Relaxed structures from a DFT study of Cr on Si's site at the C core of the Frank partial of vacancy type in SiC (P63mc)

They can include metastable forms and reference structures, such as a clean host or a free molecule. Learned potentials proposed many of the starting structures, and made any amorphous part.

The defect in the dipole's cell (C360CrSi359, charge +2, net moment 2 μB), relaxed in r2SCAN:
720
Lattice="15.9459 -19.0004 0.0069 16.0182 19.0004 0.1043 0 0 12.3107" pbc="T T T"
C 15.935 -9.074 0.032
Si 19.47 -8.433 0.05
C 21.251 -8.991 0.053
C 14.195 -6.49 0.05
C 19.479 -6.545 0.072
Si 15.98 -5.932 0.068
Si 21.232 -5.866 0.075
C 16.028 -4.06 0.104
C 21.251 -3.999 0.094
C 10.71 -3.716 0.068
Si 17.792 -3.439 0.109
Si 12.55 -3.342 0.102
C 17.87 -1.565 0.149
Si 21.349 -0.916 0.15
C 8.982 2.878 0.115
Si 10.736 3.758 0.149
Si 21.248 3.989 0.146
Si 16.032 4.059 0.15
C 10.689 5.613 0.114
Si 7.116 5.762 0.067
C 21.276 5.848 0.106
C 16.009 5.932 0.122
Si 12.46 6.382 0.117
Si 17.77 6.572 0.114
C 7.126 7.665 0.064
C 12.468 8.26 0.095
C 17.767 8.464 0.091
Si 10.661 8.69 0.086
Si 15.991 9.082 0.09
C 10.662 10.573 0.065
C 12.687 -1.513 0.184
Si 10.98 -0.875 0.234
Si 16.13 -0.936 0.159
C 16.122 0.93 0.189
Si 14.386 1.552 0.202
Si 19.537 1.552 0.219
C 14.292 3.411 0.158
C 19.492 3.42 0.154
C 11.018 0.915 0.281
C 21.278 0.912 0.301
Si 9.2 1.045 0.359
Cr 6.487 0.285 1.167
C 25.269 0.454 1.346
C 7.998 -3.34 1.403
C 2.631 -2.907 1.448
Si 4.463 -2.296 1.428
C 4.479 -0.373 1.379
Si 0.794 0.326 1.433
C 16.786 -16.75 1.475
C 18.619 -14.195 1.525
C 13.234 -14.04 1.503
Si 15.032 -13.488 1.516
C 15.041 -11.57 1.545
C 9.73 -11.104 1.519
Si 13.285 -10.826 1.537
C 7.944 -8.394 1.501
Si 11.514 -8.154 1.539
C 6.164 -5.683 1.478
Si 7.97 -5.248 1.461
Si 24.211 -1.093 1.539
C 30.897 -0.304 1.541
Si 27.197 0.531 1.481
C 6.365 2.41 1.51
Si 2.666 2.883 1.48
Si 20.403 -13.505 1.554
C 20.401 -11.579 1.576
Si 18.605 -10.992 1.564
C 18.596 -9.093 1.582
C 13.265 -8.933 1.555
C 23.923 -8.741 1.601
Si 16.827 -8.457 1.578
Si 22.115 -8.303 1.597
C 16.842 -6.567 1.604
C 22.116 -6.434 1.611
C 11.52 -6.269 1.558
Si 18.607 -5.938 1.614
Si 13.339 -5.836 1.591
Si 23.861 -5.712 1.601
C 18.644 -4.064 1.642
C 13.396 -3.984 1.637
C 23.842 -3.888 1.598
Si 15.181 -3.42 1.648
Si 20.392 -3.407 1.642
Si 9.81 -3.028 1.606
Si 25.492 -2.981 1.593
C 29.11 -2.927 1.568
C 27.368 2.517 1.565
Si 29.192 3.026 1.578
Si 8.031 3.355 1.634
Si 23.877 3.797 1.579
C 8.04 5.249 1.618
C 23.933 5.641 1.59
Si 25.755 5.999 1.603
Si 9.78 6.115 1.645
Si 20.414 6.507 1.643
C 9.799 7.994 1.627
Si 7.981 8.382 1.606
C 15.122 8.427 1.634
C 20.416 8.388 1.622
Si 23.993 8.717 1.609
Si 13.33 8.948 1.63
Si 18.654 9.077 1.625
C 13.318 10.85 1.608
C 18.64 10.975 1.606
Si 11.51 11.305 1.602
Si 22.2 11.406 1.603
Si 16.858 11.635 1.604
C 11.493 13.228 1.59
C 16.841 13.556 1.584
Si 13.22 14.097 1.582
Si 18.639 14.173 1.579
Si 14.977 16.759 1.557
C 15.271 -1.554 1.696
C 20.488 -1.546 1.682
Si 13.546 -0.916 1.72
Si 18.727 -0.938 1.692
C 13.555 0.926 1.747
C 18.696 0.926 1.747
Si 16.957 1.564 1.727
C 11.675 3.323 1.699
C 16.894 3.439 1.692
C 22.092 3.356 1.689
Si 13.411 3.995 1.692
Si 18.641 4.057 1.689
C 13.37 5.845 1.66
C 18.64 5.93 1.657
Si 15.126 6.541 1.656
C 9.911 -1.183 1.788
Si 11.817 1.511 1.796
Si 22.164 1.514 1.877
C 8.695 -0.101 2.054
C 7.307 -0.621 2.645
Si 24.489 1.27 2.832
Si 7.173 -2.562 2.91
Si 3.567 0.304 2.92
C 14.044 -16.691 3.008
Si 15.877 -16.095 3.019
Si 12.383 -13.3 3.046
Si 8.847 -7.861 3.041
C 8.833 -5.96 3.019
Si 5.308 -4.961 3.011
C 5.343 -3.018 2.974
C 1.716 -0.322 2.965
C 28.066 -0.268 3.043
C 3.591 2.244 3.009
Si 5.399 2.944 3.036
C 15.914 -14.171 3.051
Si 17.712 -13.552 3.067
C 17.717 -11.634 3.096
C 12.383 -11.388 3.072
Si 15.941 -10.969 3.089
Si 21.261 -10.877 3.125
Si 10.637 -10.575 3.061
C 15.934 -9.074 3.11
C 21.25 -8.991 3.131
C 10.6 -8.683 3.071
Si 14.177 -8.369 3.101
Si 19.47 -8.432 3.127
Si 24.795 -8.038 3.142
C 14.195 -6.49 3.127
C 19.479 -6.544 3.149
C 24.797 -6.165 3.139
Si 15.981 -5.932 3.145
Si 10.66 -5.58 3.095
Si 26.514 -5.266 3.136
C 10.704 -3.708 3.145
Si 22.986 -3.32 3.137
C 26.486 -3.317 3.129
Si 28.165 -2.32 3.102
C 23.154 -1.424 3.11
Si 29.969 0.359 3.077
C 24.698 3.088 3.097
Si 26.548 3.321 3.114
C 5.378 4.9 3.093
C 26.601 5.242 3.137
Si 7.115 5.764 3.146
Si 23.074 6.325 3.14
C 7.126 7.667 3.144
C 23.076 8.198 3.146
C 10.662 10.574 3.144
C 21.302 10.841 3.144
C 15.973 10.984 3.147
Si 14.175 11.559 3.143
Si 19.536 11.582 3.142
C 14.146 13.5 3.124
C 19.526 13.501 3.122
Si 15.93 14.191 3.119
C 15.904 16.119 3.099
Si 17.73 16.752 3.087
Si 21.232 -5.866 3.153
C 16.029 -4.06 3.181
C 21.251 -3.999 3.172
Si 17.792 -3.439 3.187
Si 12.545 -3.34 3.179
C 17.87 -1.565 3.226
Si 16.129 -0.935 3.235
Si 21.35 -0.916 3.227
C 8.99 2.886 3.192
C 14.292 3.412 3.235
C 19.492 3.42 3.232
Si 10.736 3.761 3.227
Si 21.248 3.989 3.224
Si 16.032 4.06 3.227
C 10.691 5.615 3.192
C 21.275 5.848 3.184
C 16.009 5.932 3.199
Si 12.46 6.383 3.195
Si 17.77 6.572 3.192
C 12.468 8.261 3.174
C 17.767 8.464 3.168
Si 10.661 8.69 3.164
Si 21.32 8.951 3.156
Si 15.991 9.081 3.168
C 12.672 -1.51 3.257
Si 10.96 -0.874 3.309
C 16.122 0.93 3.264
Si 14.386 1.553 3.276
Si 19.538 1.552 3.296
C 11.022 0.914 3.358
C 21.279 0.912 3.379
Si 9.213 1.055 3.455
Si 6.309 0.247 4.294
C 4.482 -0.359 4.439
C 25.269 0.454 4.424
Si 7.969 -5.247 4.542
C 7.996 -3.342 4.487
C 2.628 -2.903 4.526
Si 4.453 -2.313 4.5
Si 0.791 0.326 4.509
C 16.785 -16.751 4.553
C 18.617 -14.196 4.604
C 13.233 -14.04 4.581
Si 15.032 -13.488 4.594
Si 20.4 -13.502 4.633
C 15.041 -11.57 4.622
C 9.73 -11.104 4.596
Si 18.604 -10.991 4.643
Si 13.285 -10.826 4.615
C 13.265 -8.933 4.633
C 7.944 -8.394 4.579
Si 11.514 -8.153 4.616
C 11.52 -6.268 4.633
C 6.163 -5.685 4.556
C 29.109 -2.927 4.646
Si 24.211 -1.093 4.617
C 30.896 -0.304 4.62
Si 27.197 0.531 4.559
C 6.345 2.298 4.561
C 27.368 2.517 4.643
Si 2.664 2.882 4.551
Si 14.976 16.758 4.634
C 20.399 -11.577 4.657
C 18.596 -9.093 4.66
C 23.923 -8.741 4.68
Si 16.827 -8.457 4.655
Si 22.115 -8.303 4.675
C 16.843 -6.567 4.681
C 22.116 -6.434 4.689
Si 18.607 -5.938 4.691
Si 13.34 -5.836 4.667
Si 23.861 -5.712 4.679
C 18.644 -4.064 4.719
C 13.396 -3.984 4.712
C 23.842 -3.888 4.676
Si 15.181 -3.42 4.724
Si 20.392 -3.407 4.719
Si 9.808 -3.026 4.691
Si 25.492 -2.981 4.671
Si 29.192 3.026 4.656
Si 8.031 3.324 4.704
Si 23.876 3.797 4.657
C 8.029 5.229 4.696
C 23.933 5.641 4.667
C 13.372 5.845 4.738
C 18.64 5.931 4.735
Si 25.754 5.999 4.68
Si 9.778 6.108 4.722
Si 15.127 6.541 4.734
Si 20.414 6.507 4.721
C 9.797 7.99 4.705
Si 7.981 8.382 4.684
C 15.122 8.427 4.712
C 20.416 8.387 4.699
Si 23.993 8.716 4.687
Si 13.33 8.949 4.708
Si 18.654 9.076 4.703
C 13.318 10.85 4.686
C 18.64 10.974 4.685
Si 11.51 11.305 4.68
Si 22.2 11.405 4.681
Si 16.858 11.634 4.682
C 11.493 13.228 4.668
C 16.84 13.557 4.662
Si 13.22 14.096 4.659
Si 18.638 14.171 4.656
C 15.27 -1.554 4.77
C 20.489 -1.546 4.76
Si 13.544 -0.916 4.793
Si 18.727 -0.938 4.768
C 13.562 0.926 4.823
C 18.697 0.926 4.824
Si 16.958 1.564 4.803
C 11.679 3.323 4.776
C 16.895 3.439 4.769
C 22.092 3.356 4.767
Si 13.413 3.995 4.769
Si 18.641 4.057 4.766
C 9.919 -1.183 4.889
Si 11.827 1.51 4.868
Si 22.163 1.514 4.955
C 8.747 -0.101 5.146
C 7.282 -0.567 5.655
Si 24.489 1.27 5.91
C 5.343 -3.009 6.049
Si 7.172 -2.528 5.974
C 1.721 -0.324 6.041
Si 3.56 0.309 6.006
C 14.044 -16.691 6.086
Si 15.876 -16.096 6.096
C 15.914 -14.172 6.129
Si 17.711 -13.553 6.144
Si 12.383 -13.301 6.124
C 12.383 -11.388 6.149
Si 10.637 -10.575 6.138
C 10.6 -8.684 6.148
Si 8.848 -7.862 6.118
C 8.835 -5.962 6.096
Si 5.311 -4.958 6.087
C 28.066 -0.268 6.121
C 3.587 2.24 6.085
Si 5.397 2.92 6.107
C 17.716 -11.635 6.174
Si 15.941 -10.97 6.167
Si 21.261 -10.879 6.202
C 15.935 -9.074 6.187
C 21.251 -8.992 6.209
Si 14.178 -8.369 6.178
Si 19.47 -8.433 6.205
Si 24.796 -8.038 6.219
C 14.196 -6.49 6.203
C 19.479 -6.545 6.227
C 24.797 -6.165 6.217
Si 15.981 -5.932 6.222
Si 21.232 -5.867 6.23
Si 10.662 -5.583 6.172
Si 26.514 -5.266 6.214
C 21.251 -3.999 6.25
C 10.71 -3.713 6.221
Si 22.986 -3.32 6.215
C 26.486 -3.317 6.207
Si 28.165 -2.32 6.18
C 23.153 -1.424 6.187
Si 29.969 0.359 6.155
C 24.698 3.088 6.175
Si 26.548 3.321 6.192
C 5.382 4.878 6.162
C 26.601 5.242 6.215
Si 7.114 5.756 6.222
Si 23.074 6.325 6.218
C 7.126 7.66 6.221
C 23.076 8.198 6.224
C 17.767 8.464 6.246
Si 10.66 8.688 6.241
Si 21.32 8.951 6.234
Si 15.992 9.082 6.246
C 10.662 10.572 6.221
C 21.302 10.841 6.222
C 15.973 10.985 6.225
Si 14.175 11.559 6.221
Si 19.537 11.583 6.22
C 14.146 13.5 6.202
C 19.527 13.504 6.199
Si 15.93 14.19 6.197
C 15.905 16.12 6.177
Si 17.729 16.751 6.166
C 16.03 -4.06 6.257
Si 17.793 -3.439 6.263
Si 12.55 -3.342 6.255
C 17.871 -1.565 6.301
C 12.686 -1.513 6.337
Si 16.132 -0.936 6.31
Si 21.349 -0.916 6.305
C 16.125 0.929 6.341
C 8.992 2.881 6.271
C 14.293 3.412 6.312
C 19.492 3.42 6.31
Si 10.741 3.762 6.303
Si 21.247 3.989 6.301
Si 16.033 4.06 6.305
C 10.69 5.614 6.269
C 21.275 5.848 6.262
C 16.01 5.932 6.277
Si 12.461 6.384 6.272
Si 17.771 6.572 6.27
C 12.468 8.261 6.251
Si 10.981 -0.873 6.39
C 11.047 0.916 6.437
Si 14.391 1.553 6.352
Si 19.537 1.552 6.373
C 21.278 0.912 6.456
Si 9.246 1.061 6.533
Si 6.331 0.249 7.37
C 4.495 -0.357 7.517
C 25.269 0.454 7.502
C 16.785 -16.752 7.631
C 6.165 -5.682 7.633
Si 7.971 -5.243 7.614
C 8.001 -3.335 7.554
C 2.63 -2.901 7.604
Si 4.457 -2.312 7.579
Si 0.793 0.326 7.588
Si 27.197 0.531 7.637
C 6.351 2.292 7.638
Si 2.663 2.882 7.631
C 18.618 -14.198 7.68
C 13.233 -14.04 7.658
Si 15.032 -13.488 7.672
Si 20.403 -13.513 7.707
C 15.041 -11.571 7.7
C 20.401 -11.585 7.732
C 9.73 -11.104 7.674
Si 18.605 -10.994 7.72
Si 13.285 -10.826 7.693
C 18.597 -9.095 7.738
C 13.266 -8.934 7.71
Si 16.828 -8.458 7.733
C 7.944 -8.395 7.656
Si 11.515 -8.155 7.693
C 11.523 -6.272 7.709
Si 13.341 -5.838 7.744
Si 25.492 -2.981 7.749
C 29.11 -2.927 7.724
Si 24.211 -1.093 7.695
C 30.899 -0.304 7.698
C 27.368 2.517 7.721
Si 29.192 3.026 7.734
Si 23.876 3.797 7.734
C 23.933 5.641 7.745
C 11.494 13.228 7.746
C 16.842 13.558 7.74
Si 13.221 14.096 7.737
Si 18.64 14.172 7.734
Si 14.977 16.759 7.713
C 23.923 -8.743 7.757
Si 22.115 -8.303 7.752
C 16.843 -6.567 7.758
C 22.116 -6.435 7.766
Si 18.607 -5.938 7.769
Si 23.861 -5.712 7.757
C 18.644 -4.064 7.797
C 13.4 -3.986 7.788
C 23.842 -3.888 7.754
Si 15.185 -3.421 7.801
Si 20.392 -3.407 7.797
Si 9.817 -3.033 7.764
C 15.28 -1.555 7.847
C 20.488 -1.546 7.837
Si 18.726 -0.938 7.846
Si 8.033 3.321 7.783
C 16.894 3.438 7.848
C 22.092 3.356 7.845
Si 13.415 3.997 7.847
Si 18.641 4.056 7.844
C 8.029 5.224 7.773
C 13.372 5.846 7.816
C 18.64 5.93 7.813
Si 25.754 5.999 7.758
Si 9.778 6.106 7.8
Si 15.127 6.541 7.812
Si 20.414 6.507 7.799
C 9.797 7.988 7.783
Si 7.98 8.379 7.761
C 15.122 8.427 7.789
C 20.416 8.388 7.777
Si 23.993 8.716 7.764
Si 13.33 8.948 7.786
Si 18.655 9.077 7.781
C 13.318 10.85 7.764
C 18.641 10.975 7.763
Si 11.51 11.305 7.758
Si 22.201 11.407 7.758
Si 16.858 11.635 7.76
Si 13.558 -0.917 7.869
C 13.573 0.926 7.901
C 18.696 0.926 7.903
Si 11.842 1.515 7.946
Si 16.957 1.563 7.882
C 11.681 3.326 7.853
C 9.935 -1.192 7.962
Si 22.163 1.513 8.033
C 8.759 -0.143 8.218
C 7.33 -0.595 8.697
Si 7.184 -2.541 9.05
Si 24.489 1.27 8.987
C 5.35 -3.006 9.126
C 1.726 -0.323 9.119
Si 3.565 0.31 9.088
C 14.044 -16.691 9.164
Si 15.877 -16.096 9.175
C 15.914 -14.172 9.206
Si 17.712 -13.554 9.223
Si 12.383 -13.301 9.202
C 12.383 -11.388 9.227
Si 15.941 -10.97 9.244
Si 10.637 -10.575 9.216
C 10.601 -8.684 9.226
Si 8.848 -7.862 9.194
C 8.838 -5.964 9.169
Si 10.666 -5.587 9.247
Si 5.314 -4.957 9.165
C 28.067 -0.268 9.198
Si 29.97 0.359 9.233
C 3.589 2.24 9.164
Si 5.396 2.918 9.186
C 5.384 4.875 9.239
Si 17.732 16.751 9.246
C 17.716 -11.635 9.251
Si 21.262 -10.88 9.278
C 15.935 -9.074 9.265
C 21.251 -8.992 9.286
Si 14.178 -8.369 9.257
Si 19.47 -8.433 9.283
Si 24.796 -8.039 9.296
C 14.196 -6.49 9.282
C 19.479 -6.545 9.305
C 24.797 -6.165 9.294
Si 15.981 -5.932 9.301
Si 21.232 -5.866 9.308
Si 26.514 -5.266 9.291
C 16.029 -4.06 9.336
C 21.251 -3.999 9.327
C 10.718 -3.72 9.294
Si 17.792 -3.439 9.342
Si 12.556 -3.345 9.331
Si 22.986 -3.32 9.292
C 26.486 -3.317 9.284
Si 28.165 -2.32 9.257
C 23.153 -1.424 9.265
C 8.99 2.873 9.348
C 24.698 3.088 9.252
Si 26.548 3.321 9.27
C 26.601 5.242 9.293
C 10.689 5.613 9.346
Si 7.115 5.755 9.299
C 21.275 5.848 9.339
Si 23.074 6.325 9.295
Si 12.461 6.383 9.35
Si 17.77 6.572 9.348
C 7.126 7.659 9.298
C 23.076 8.198 9.302
C 12.468 8.26 9.329
C 17.767 8.464 9.324
Si 10.66 8.688 9.319
Si 21.32 8.952 9.312
Si 15.992 9.082 9.324
C 10.662 10.572 9.299
C 21.303 10.842 9.3
C 15.973 10.985 9.303
Si 14.176 11.559 9.298
Si 19.538 11.584 9.298
C 14.147 13.501 9.279
C 19.53 13.506 9.277
Si 15.932 14.191 9.276
C 15.907 16.12 9.255
C 17.871 -1.566 9.381
C 12.703 -1.517 9.408
Si 16.132 -0.936 9.39
Si 21.349 -0.916 9.383
C 16.124 0.929 9.422
Si 14.39 1.552 9.434
C 14.293 3.411 9.391
C 19.492 3.42 9.387
Si 10.741 3.76 9.381
Si 21.247 3.989 9.379
Si 16.033 4.059 9.383
C 16.01 5.932 9.355
Si 11.007 -0.876 9.458
C 11.054 0.915 9.502
C 21.278 0.912 9.534
Si 19.537 1.552 9.452
Si 9.255 1.053 9.605
Si 6.313 0.27 10.474
C 8.016 -3.348 10.626
C 4.5 -0.355 10.6
C 25.269 0.454 10.579
C 16.787 -16.751 10.709
C 13.234 -14.04 10.736
Si 15.032 -13.488 10.749
C 7.945 -8.394 10.734
C 6.168 -5.682 10.711
Si 7.977 -5.251 10.69
C 2.635 -2.899 10.682
Si 4.464 -2.311 10.658
Si 0.796 0.327 10.668
Si 27.197 0.531 10.715
C 6.351 2.293 10.724
Si 2.667 2.881 10.715
C 18.619 -14.198 10.758
Si 20.402 -13.508 10.783
C 15.041 -11.571 10.778
C 20.4 -11.581 10.807
C 9.73 -11.104 10.752
Si 18.605 -10.993 10.796
Si 13.285 -10.826 10.77
C 18.597 -9.094 10.815
C 13.266 -8.933 10.788
C 23.923 -8.742 10.834
Si 16.828 -8.457 10.811
Si 22.115 -8.303 10.83
Si 11.515 -8.155 10.772
C 16.842 -6.567 10.837
C 22.116 -6.435 10.844
C 11.521 -6.271 10.789
Si 18.607 -5.938 10.847
Si 13.34 -5.837 10.824
Si 23.861 -5.712 10.834
C 23.842 -3.888 10.831
Si 9.831 -3.038 10.834
Si 25.492 -2.981 10.826
C 29.11 -2.927 10.801
Si 24.211 -1.093 10.772
C 30.899 -0.303 10.774
C 27.368 2.517 10.798
Si 29.192 3.026 10.812
Si 23.876 3.797 10.812
C 8.028 5.226 10.85
C 23.933 5.641 10.823
Si 25.755 5.999 10.836
Si 7.981 8.381 10.838
Si 23.994 8.717 10.842
C 13.318 10.85 10.841
C 18.641 10.976 10.84
Si 11.51 11.305 10.835
Si 22.201 11.407 10.836
Si 16.859 11.636 10.838
C 11.494 13.228 10.823
C 16.843 13.559 10.818
Si 13.221 14.097 10.815
Si 18.641 14.174 10.812
Si 14.978 16.759 10.791
C 18.644 -4.064 10.875
C 13.398 -3.985 10.869
Si 15.183 -3.421 10.881
Si 20.392 -3.407 10.875
C 15.276 -1.555 10.928
C 20.488 -1.546 10.916
Si 18.727 -0.938 10.925
Si 8.034 3.324 10.863
C 11.677 3.323 10.932
C 16.894 3.438 10.926
C 22.092 3.356 10.922
Si 13.412 3.995 10.925
Si 18.641 4.056 10.922
C 13.371 5.845 10.893
C 18.64 5.93 10.89
Si 9.778 6.107 10.878
Si 15.126 6.541 10.889
Si 20.414 6.507 10.876
C 9.797 7.989 10.86
C 15.122 8.427 10.867
C 20.416 8.388 10.855
Si 13.33 8.948 10.863
Si 18.655 9.077 10.858
C 9.983 -1.2 11.015
Si 13.551 -0.918 10.953
C 13.561 0.925 10.984
C 18.696 0.926 10.981
Si 11.826 1.512 11.029
Si 16.957 1.563 10.961
Si 22.163 1.513 11.11
C 8.808 -0.155 11.222
C 7.424 -0.628 11.662
Si 7.195 -2.556 12.119
Si 24.489 1.27 12.065
C 14.044 -16.691 12.241
Si 5.315 -4.955 12.243
C 5.357 -3.002 12.203
C 1.723 -0.322 12.196
Si 3.581 0.306 12.189
C 3.594 2.242 12.246
Si 15.877 -16.095 12.253
C 15.915 -14.171 12.284
Si 17.713 -13.553 12.3
Si 12.383 -13.3 12.279
C 17.717 -11.634 12.329
C 12.383 -11.388 12.305
Si 15.941 -10.969 12.322
Si 10.637 -10.575 12.294
C 10.601 -8.683 12.304
Si 14.177 -8.369 12.334
Si 8.848 -7.862 12.273
C 8.836 -5.963 12.251
Si 10.663 -5.584 12.328
Si 28.165 -2.32 12.335
C 23.153 -1.424 12.343
C 28.067 -0.268 12.275
Si 29.97 0.359 12.31
Si 5.401 2.93 12.286
C 24.698 3.088 12.33
Si 26.548 3.321 12.347
C 5.381 4.892 12.313
C 15.906 16.12 12.332
Si 17.734 16.753 12.325
Si 21.261 -10.878 12.355
Si 24.796 -8.038 12.374
C 24.797 -6.165 12.372
Si 26.514 -5.266 12.369
Si 22.986 -3.32 12.37
C 26.486 -3.317 12.362
C 26.601 5.242 12.37
Si 23.074 6.325 12.373
C 23.076 8.199 12.379
Si 21.32 8.951 12.389
C 21.303 10.841 12.377
C 15.973 10.984 12.38
Si 14.175 11.559 12.376
Si 19.538 11.584 12.375
C 14.147 13.5 12.357
C 19.531 13.506 12.355
Si 15.931 14.191 12.353
